Relaxed structures from a DFT study of interstitial B near the interface of amorphous Al2O3 on amorphous InGaZn4O7

They can include metastable forms and reference structures, such as a clean host or a free molecule. Learned potentials proposed many of the starting structures, and made any amorphous part.

A periodic cell (Al104BGa22In22O310Zn88, charge +1), relaxed in HSE06:
547
Lattice="11 11 0 -11 11 0 0 0 25.5228" pbc="T T T"
Al -7.372 12.343 0.014
Al 3.621 12.336 0.032
Zn 3.564 15.391 0.029
Zn 3.598 4.363 0.063
Zn 0.553 1.35 0.153
Zn 2.337 6.893 0.218
O -2.421 7.775 0.172
Zn 0.559 12.327 0.164
O -5.461 14.878 0.159
O 5.502 14.876 0.161
O -2.445 18.753 0.168
Al -0.308 4.601 0.311
Zn -5.92 8.647 0.345
Al -0.306 15.577 0.316
Zn -0.46 7.913 0.43
Zn 5.103 8.626 0.358
Zn 2.241 17.97 0.352
Zn -0.485 18.895 0.41
Ga -4.339 11.504 0.482
Ga 6.643 11.494 0.489
O -3.982 9.737 0.555
O 7.001 9.724 0.569
In -3.425 16.813 0.647
In -3.425 5.849 0.651
O 3.205 8.801 0.74
O -7.804 8.849 0.766
O 2.989 5.611 1.416
O -5.009 7.226 1.402
O 6.007 7.182 1.422
Zn -2.378 13.305 1.397
Zn 8.608 13.295 1.406
O 2.992 16.611 1.419
O 3.958 12.835 1.697
O -7.033 12.851 1.675
O -0.578 1.546 1.793
O -0.566 12.55 1.809
O -3.252 3.967 2.036
O -3.231 14.994 2.042
O -0.149 4.487 2.091
O 0.812 7.624 2.115
In 7.733 8.433 2.1
In -3.282 8.466 2.102
O 6.853 12.347 2.1
O -4.107 12.35 2.09
O -0.125 15.465 2.096
O 0.862 18.591 2.084
In 5.709 14.193 2.246
In -5.268 14.175 2.265
Zn 4.45 6.514 2.38
Zn 4.459 17.528 2.362
Zn 1.326 5.736 2.512
O -2.421 6.578 2.533
Zn 2.349 8.873 2.546
Zn -8.643 8.884 2.591
Zn 1.357 16.691 2.558
O -2.31 17.589 2.555
Zn -0.332 10.895 2.769
Zn 10.673 10.887 2.753
O -1.487 20.339 2.946
O -1.499 9.359 2.962
O -9.337 10.679 3.01
O 1.664 10.663 3.036
Ga 3.053 11.944 3.043
Ga -7.951 11.96 3.018
Zn 0.297 2.803 3.116
Zn 0.319 13.79 3.15
O 4.813 4.832 3.28
O 4.856 15.873 3.293
Zn -0.552 7.693 3.545
Zn -0.542 18.652 3.499
In -2.137 4.821 3.62
O -7.22 7.908 3.617
O 3.764 7.909 3.614
O 6.932 9.531 3.641
O -4.068 9.597 3.642
In -2.077 15.819 3.635
O 2.145 2.443 3.739
Zn 6.269 11.627 3.833
O 2.158 13.409 3.805
O -6.62 11.033 3.854
O 4.367 10.981 3.882
Zn -4.687 11.642 3.857
O -5.335 13.517 4.336
O 5.498 13.532 4.339
O 1.877 5.485 4.419
Zn -5.735 8.941 4.448
O 1.929 16.445 4.442
Zn 5.275 8.904 4.456
O -0.869 3.377 4.638
In 3.325 3.884 4.618
Ga -2.383 10.005 4.604
Ga 8.622 9.965 4.587
In 3.42 14.843 4.596
O -0.806 14.414 4.665
Zn -5.296 5.723 4.835
O 10.26 11.122 4.758
O -0.741 11.16 4.781
Zn -5.257 16.644 4.782
O 0.905 19.371 4.834
O 0.86 8.408 4.896
O -1.13 6.314 4.976
Zn 2.532 7.328 5.035
Zn -9.948 10.323 5.041
Zn 1.051 10.355 5.046
O -1.082 17.325 5.057
Zn 2.594 18.293 5.067
O -3.479 4.997 5.284
O 7.653 11.413 5.29
O -3.437 16.005 5.272
O -3.338 11.395 5.419
O 6.272 7.3 5.564
O -4.692 7.366 5.558
In 0.288 4.825 5.684
Zn -6.776 11.457 5.74
In 0.349 15.832 5.74
O -2.132 8.634 5.808
Zn 4.201 11.368 5.77
O -2.145 19.619 5.847
Ga -2.92 6.851 5.899
Zn 9.37 12.51 5.88
Ga -2.934 17.826 5.942
Zn -1.633 12.484 5.998
O -6.39 15.58 6.021
O 4.581 15.635 6.071
O -5.967 9.717 6.214
O -8.636 11.154 6.188
In -4.564 14.196 6.179
In 6.38 14.22 6.155
O 5.125 9.681 6.259
O 2.341 11.135 6.277
O 1.664 3.48 6.552
In -0.322 7.996 6.602
In -0.268 18.962 6.55
O 1.724 14.544 6.683
O 3.141 7.743 6.822
O 3.208 18.68 6.849
Zn -4.421 10.767 6.94
Zn 6.641 10.828 6.856
Zn 1.414 1.567 6.981
O -5.66 12.442 7.026
O 5.289 12.431 7.018
Zn 1.431 12.627 7.015
Zn 5.14 7.963 7.146
O 8.116 13.405 7.104
Zn -5.725 8.099 7.247
O -2.822 13.494 7.188
O 0.393 6.151 7.348
O 0.462 17.159 7.426
Zn -8.253 9.553 7.456
Zn 2.676 9.552 7.545
O -0.388 1.346 7.578
O -0.364 12.418 7.633
O 0.75 20.343 7.618
O -2.373 6.882 7.737
O 0.714 9.298 7.757
O -2.473 17.856 7.802
Zn 4.605 5.067 7.903
Zn 4.594 16.087 7.971
Zn 2.1 6.795 8.148
O 6.167 15.001 8.174
O -4.812 15.063 8.176
Zn 2.236 17.767 8.229
Ga 1.855 3.755 8.413
Zn -1.356 2.771 8.487
O -4.307 9.608 8.479
Ga 1.876 14.788 8.534
O -5.46 6.715 8.554
O 6.973 10.046 8.557
Zn -6.798 12.194 8.59
Zn 4.146 12.2 8.567
Zn -1.349 13.877 8.597
O 2.926 5.133 8.743
O 5.445 6.803 8.65
Zn -0.011 10.812 8.693
Zn 6.915 13.305 8.728
Zn -0.005 21.749 8.667
Zn -3.769 5.618 8.76
Zn -4.047 13.416 8.827
Zn -0.853 5.694 8.907
O -7.207 10.307 8.943
O -8.524 13.071 8.863
O 2.466 13.068 8.904
O 3.836 10.228 9.045
Zn -3.9 16.657 9.007
Zn -0.869 16.729 8.953
In 8.15 8.471 9.102
O 3.026 16.069 9.111
O -2.31 4.397 9.226
In -2.745 8.481 9.177
O 0.265 3.92 9.3
O 0.275 14.979 9.39
O -2.36 15.543 9.443
O 9.463 9.983 9.728
O -1.584 10.12 9.705
O 2.392 7.627 9.873
Zn 5.612 10.372 9.936
O 5.614 12.421 9.923
O 2.437 18.658 9.872
O -5.357 12.46 9.952
Zn -5.341 10.238 10.121
O 8.458 12.928 10.086
O -2.494 13.084 10.118
Zn 4.282 6.721 10.255
O -0.552 6.995 10.296
O -9.924 10.9 10.311
O 1.129 10.94 10.305
O -0.487 18.049 10.311
O -3.465 7.031 10.449
Zn -5.477 7.22 10.429
Ga 8.34 11.171 10.647
In -8.156 9.555 10.698
O -3.507 18.279 10.666
In 2.733 9.569 10.787
Ga -2.49 11.401 10.837
Ga -2.676 3.663 10.923
In -8.885 12.604 10.961
In 2.127 12.646 11.016
Ga 1.082 7.11 11.106
Ga 1.162 18.191 11.071
Ga -2.633 14.713 11.18
Zn 3.464 16.064 11.244
Zn 0.255 4.243 11.258
O -6.224 8.8 11.255
Zn -0.343 9.872 11.359
O 6.963 10.171 11.378
O -3.884 10.438 11.408
Ga 5.356 13.437 11.427
Ga -5.639 13.501 11.432
O 6.585 14.815 11.415
Zn 0.381 15.39 11.369
Zn -0.291 20.811 11.357
O 3.661 14.137 11.459
O -4.464 14.968 11.469
Zn 3.409 4.97 11.598
O -7.394 14.051 11.572
O 4.387 8.407 11.661
O -1.528 4.785 11.795
Zn -2.009 6.869 11.811
O -7.531 11.244 11.82
O 3.514 11.247 11.811
Zn -1.899 17.938 11.766
O -1.396 15.917 11.897
O 0.558 2.491 12.042
O -6.057 6.089 11.988
O 1.132 8.737 11.957
O 1.265 19.764 12.016
O 1.423 5.568 12.135
Zn 6.459 8.267 12.063
O 0.706 13.651 12.136
O 1.73 16.712 12.081
O 9.433 11.234 12.177
O -1.235 11.406 12.161
O -1.605 8.642 12.623
O -1.41 19.644 12.691
Zn -4.576 5.205 12.848
B 4.23 7.579 12.819
O -2.54 13.636 12.921
Zn -4.517 16.328 12.925
Ga -0.872 1.728 12.961
O 5.327 6.818 13.049
Zn -6.215 7.838 13.003
Zn -3.239 9.597 13.026
O 5.625 12.589 13.127
Ga -0.811 12.942 13.106
O -2.422 2.709 13.229
O -5.396 12.641 13.165
Zn 8.259 9.949 13.273
Al -6.883 11.495 13.409
Al 4.124 11.509 13.424
O 3.155 7.67 13.633
O -2.991 6.113 13.651
Zn 0.078 8.682 13.657
O -2.9 17.267 13.662
Zn 0.228 19.535 13.7
Zn -1.754 4.616 13.763
Zn -1.275 16.277 13.847
O 3.052 18.54 13.912
Al 1.308 5.476 14.051
O -4.575 8.31 14.12
O 6.888 8.71 14.086
Ga -3.891 13.422 14.144
Zn 1.567 13.735 14.136
Al 2.08 17.06 14.081
O 2.72 4.369 14.229
O 0.219 6.883 14.227
O 3.167 12.659 14.229
Zn -6.718 14.167 14.156
Zn 4.355 14.194 14.175
Zn 1.512 2.565 14.271
O -6.7 9.963 14.34
O -7.857 12.566 14.299
Ga 7.135 13.179 14.28
O 2.793 15.425 14.273
O 0.308 17.652 14.28
O 0.062 1.223 14.401
O -0.01 4.167 14.406
O 4.362 10.027 14.393
O 0.223 12.254 14.396
O -0.389 14.743 14.428
O 6.24 14.948 14.413
O -4.82 15.049 14.389
O -3.736 10.661 14.627
O 7.289 11.092 14.641
O -9.674 9.683 14.84
O 1.373 9.691 14.782
Al 2.973 8.9 14.87
Al -3.339 7.289 14.965
Al -8.073 8.934 14.977
Al -3.321 18.379 14.989
Al 5.959 9.916 15.219
Al -5.145 9.771 15.264
Al 0.463 11.024 15.539
Al -10.635 10.993 15.563
O -1.879 7.929 15.806
O -3.191 12.923 15.794
O 9.706 10.368 15.938
O 1.349 5.637 16.026
O 4.259 5.692 16.02
Al -0.088 6.875 15.964
O -1.221 10.503 15.966
Al -2.826 11.225 15.994
O 7.984 13.005 15.985
Al -5.118 15.847 16.047
O 4.405 16.694 16.029
O 1.91 17.035 16.04
O -1.863 18.727 15.959
Al -0.172 14.772 16.145
Al 5.925 15.769 16.081
O -4.303 17.489 16.134
Al 0.252 17.724 16.101
Al 0.076 4.199 16.247
Al 2.973 4.4 16.169
Al 8.225 11.302 16.157
O -6.408 14.249 16.186
O 4.607 14.234 16.228
Al 3.018 15.426 16.185
O 1.624 3.144 16.274
O -4.077 6.396 16.28
O 1.551 14.258 16.287
O 3.155 8.278 16.504
O -1.121 5.589 16.558
O -7.763 8.433 16.62
O -5.637 11.189 16.562
O 5.444 11.241 16.586
O -4.624 8.918 16.72
O 6.449 8.978 16.659
O -0.777 16.408 16.656
O 0.342 8.259 17.043
Al -1.238 9.069 16.986
O 0.98 11.559 17.05
O -3.563 15.254 16.959
Al -1.218 19.949 17.014
O -3.671 4.208 17.063
O -10.142 11.518 17.082
Al -6.149 12.792 17.142
O 0.406 19.23 17.068
Al 4.928 12.815 17.221
O -0.899 3.145 17.255
O -1.14 13.908 17.261
Al 3.507 17.502 17.404
Al -2.583 5.494 17.53
Al 3.591 6.477 17.478
Al -3.025 13.608 17.52
Al 1.608 1.96 17.568
Al 1.685 13.005 17.556
Al 8.099 13.723 17.626
Al -2.333 16.363 17.579
Al 6.464 7.477 17.738
O -3.228 10.995 17.727
Al -4.604 7.512 17.836
Al 1.947 8.634 17.769
O 7.8 10.953 17.826
Al 1.974 19.679 17.853
O 3.069 4.753 17.953
Al -4.902 10.278 17.982
Al 6.138 10.257 17.989
O -7.706 12.507 17.954
O 3.342 12.533 17.983
O 3.105 15.735 17.96
O -4.802 13.393 18.2
O 6.253 13.357 18.311
O 5.098 6.539 18.435
O -5.987 6.588 18.446
O -3.171 17.611 18.513
O 2.457 7.212 18.619
O 2.428 18.207 18.639
O -3.269 6.675 18.658
O -1.498 9.445 18.69
O -1.429 20.443 18.699
O 2.255 10.008 18.802
O -8.754 10.051 18.874
O 1.119 13.943 18.936
O 1.185 2.929 18.984
O 5.986 8.807 19.04
O 8.985 12.897 18.986
Al -0.699 3.174 19.08
O -1.93 4.562 19.081
O -5.052 8.865 19.088
O -2.206 12.915 19.083
Al -0.778 14.067 19.115
O -1.797 15.583 19.136
Al -2.048 11.155 19.243
Al 3.364 11.302 19.247
O 5.126 11.125 19.333
O -5.872 11.194 19.329
Al 9.021 11.152 19.264
Al -7.639 11.354 19.284
Al 2.542 4.178 19.508
Al 2.531 15.196 19.507
Al -5.22 14.112 19.734
Al 5.754 14.134 19.779
O -4.559 4.727 20.105
O 1.148 5.302 20.05
Al 5.221 5.94 20.091
Al -5.811 5.965 20.087
O 0.748 8.409 20.143
Al -0.979 8.488 20.062
O -7.015 14.113 20.119
O 3.958 14.125 20.132
O -4.513 15.709 20.067
O 1.149 16.297 20.079
Al -0.96 19.518 20.099
Al -2.833 5.638 20.173
O -0.305 11.261 20.249
Al -2.81 16.646 20.151
O 0.759 19.412 20.194
Al 2.036 6.968 20.317
O 10.715 11.259 20.308
Al 2.043 17.961 20.346
Al 1.193 10.139 20.392
O -1.609 6.964 20.478
Al -9.783 10.146 20.462
O -1.684 18.029 20.469
O 3.595 5.584 20.632
Al -5.964 8.664 20.585
Al 5.069 8.656 20.553
O -3.227 10.815 20.556
O 7.807 10.867 20.572
O 3.575 16.594 20.651
O -8.518 11.422 20.821
O 2.468 11.39 20.771
O -0.453 3.078 20.937
Al -4.868 11.361 20.872
Al 6.141 11.366 20.868
O -0.45 14.021 20.948
O -7.683 8.345 20.993
O 3.339 8.339 20.96
O -5.147 7.188 21.201
O 5.878 7.174 21.188
O -5.052 13.086 21.163
O 5.913 13.081 21.186
Al 0.585 4.405 21.428
Al 0.582 15.358 21.424
O -1.479 9.18 21.631
O 5.333 9.993 21.649
Al -0.238 1.474 21.666
O -5.705 10.015 21.655
Al -0.235 12.419 21.664
O -1.46 20.206 21.668
Al -6.696 13.632 21.855
Al 4.256 13.637 21.865
O 2.191 3.798 22.047
O -2.645 5.57 22.037
O 2.197 14.759 22.046
O -2.614 16.56 22.024
O 1.844 6.637 22.12
O 1.846 17.636 22.148
Al -1.964 7.308 22.186
Al -2.577 10.487 22.22
Al 8.44 10.519 22.24
Al -1.968 18.303 22.199
O 0.952 10.075 22.345
O -10.022 10.075 22.397
Al 3.297 5.344 22.503
O -1.748 12.127 22.515
O 9.259 12.165 22.542
Al 3.29 16.341 22.516
Al -8.634 11.334 22.605
Al 2.359 11.309 22.561
Al 2.989 8.078 22.718
Al -8.015 8.072 22.756
O 3.96 12.144 22.769
O -7.02 12.165 22.791
O -6.273 15.089 22.819
O 4.711 15.085 22.835
O 1.085 1.641 22.927
O 1.086 12.608 22.924
O -0.215 4.848 22.959
O -3.358 7.939 23.012
O 7.642 7.939 23.015
O -4.146 11.325 22.982
O 6.857 11.332 22.994
O -0.206 15.818 22.955
Al -5.018 7.226 23.086
Al 5.985 7.227 23.08
O -6.782 6.83 23.175
O 4.22 6.839 23.154
Al -2.048 4.606 23.34
O -0.562 7.507 23.27
Al -2.031 15.586 23.33
O -0.558 18.496 23.276
Al -0.371 9.315 23.364
Al -5.919 10.568 23.382
Al 5.079 10.569 23.372
O -3.431 14.386 23.388
O 7.559 14.397 23.407
Al -0.373 20.312 23.377
O -7.722 9.849 23.492
O 3.268 9.847 23.467
Al -3.085 12.665 23.53
Al 7.903 12.68 23.547
Al 0.81 6.372 23.629
Al 0.824 17.355 23.647
Al 1.662 3.284 23.764
Al 1.651 14.259 23.764
O -2.019 9.952 23.882
O 8.976 9.958 23.904
Al -4.943 15.22 23.996
Al 6.042 15.225 24.008
O 2.304 5.118 24.095
O -5.235 8.877 24.076
O 5.761 8.873 24.079
O 2.281 16.086 24.089
O -4.465 5.887 24.225
O 1.931 7.886 24.173
O -4.465 16.884 24.211
O 1.938 18.873 24.216
Al -3.281 8.896 24.547
Al 7.708 8.896 24.548
O -7.98 13.743 24.76
O 3.006 13.725 24.77
Al -8.882 9.574 24.992
Al 2.126 9.566 24.984
O 0.398 3.182 25.076
O -1.92 4.766 25.115
O 0.308 9.547 25.073
O -5.939 11.409 25.075
O 5.049 11.407 25.071
O 0.385 14.152 25.074
O -1.919 15.742 25.111
O 0.298 20.535 25.094
O -2.971 12.481 25.252
O 8.007 12.478 25.267
O 0.369 6.166 25.411
O 0.348 17.147 25.412
O -8.826 11.33 25.467
O 2.185 11.303 25.516
